hybrid DFT (HSE06) predicts that a (11-20)-oriented surface of Ta4C2SbAs in P-6m2, no. 187 (5.0 Å film) has a theoretical bandgap energy of 0.0 eV.
PET-OMat-S (machine-learned potential) predicts that Co substituting for Pt in Pt2Ni3 in R-3m (1 in 14) has a ΔE_sub of 0.0 eV.
hybrid DFT (HSE06) gives a (010)-oriented surface of Pd5Au intermetallic in C2/m, no. 12 (12.4 Å film) (remark: doubtful: it includes the strain energy of another functional's geometry) a specific surface energy of 1.5 J/m2.
DFT (PBEsol) gives a (101)-oriented surface of iridium gold silicide Ir2AuSi2 in I4/mmm, no. 139 (10.4 Å film) a specific surface energy of 2.2 J/m2.
DFT (r2SCAN) predicts that the (010) surface of EuCl2 in Pnma (4.4 Å film) has a largest atomic spin magnetic moment of 6.923 Bohr magnetons.
DFT (PBEsol) gives the point defect Sn_In in Hf5NbIn2 intermetallic in C2/m, no. 12 (1 in 8) (remark: doubtful: it relaxed to a cell whose proportions differ from the given one's by over 8%) a D(E) averaged from about 0.4 eV below to about 0.4 eV above EF of 0.904 states/eV per atom.
hybrid DFT (HSE06) gives the point defect Pb_Sb in La3CSb in P63/mmc, no. 194 (1 in 6) a ΔE_sub of 0.9 eV.
r2SCAN+rVV10 predicts that the point defect Pd_Ni (6-fold site) in La7Ni16 intermetallic in Fmm2, no. 42 (1 in 32) has a D(E) averaged from about 0.4 eV below to about 0.4 eV above EF of 0.610 states/eV per atom.
DFT (r2SCAN) predicts that a (10-10)-oriented surface of YZn2Ga intermetallic in P63/mmc, no. 194 (3.7 Å film) has a specific surface energy of 1.5 J/m2.
vdW-DF2 predicts that a (010)-oriented surface of Ca3Pd4Sn2 intermetallic in C2/m, no. 12 (4.5 Å film) has a vacuum work function of 3.2 eV.
SOGGA predicts that a (100)-oriented surface of strontium vanadium oxide SrV3O8 in C2/m, no. 12 (4.3 Å film) has a largest atomic spin magnetic moment of 0.515 Bohr magnetons.
DFT (PBEsol) predicts that the (100) surface of BaNi2Ga2 in I4/mmm (10.4 Å film) has a specific surface energy of 1.0 J/m2.
r2SCAN-L predicts that Sc substituting for Ta in theta-TaN in P-6m2 (1 in 18) (remark: doubtful: it includes the strain energy of another functional's geometry) has a ΔE_sub of 0.1 eV.
TPSS gives Sn2Cd2PbSeTe4 in Cmmm, no. 65 (remark: doubtful: it includes the strain energy of another functional's geometry) a ΔH_mix relative to Sn2Pb3SeTe4 (I4/mmm) and Sn2Cd3SeTe4 (I4/mmm) of 10.94 meV per atom.
r2SCAN+rVV10 predicts that a neutral P-on-Al antisite in In3AlP3Sb in Cm (32-atom cell, from the pure elements) has a defect formation enthalpy ΔHf of 2.5 eV.
hybrid DFT (HSE06) gives the point defect Ta_Mg in hexagonal MgB2 (1 in 18) a D(E) averaged from about 0.4 eV below to about 0.4 eV above EF of 0.170 states/eV per atom.